DFT results

According to SCAN, ZrTaSi2 (R-3m, #166) has a computed band-gap energy of 0.0 eV.

At the r²SCAN level, Mg14AgSb (P-6m2, #187) (uniaxial ε_[0001] = +2%, ε⊥ = 0) shows a computed band-gap energy of 0.0 eV.

At the HSE03 level, GeSiC2 (P-6m2) shows a computed band-gap energy of 0.7 eV.

According to SCAN, PbCdH4 (P4/mmm, #123) has a computed band-gap energy of 0.0 eV.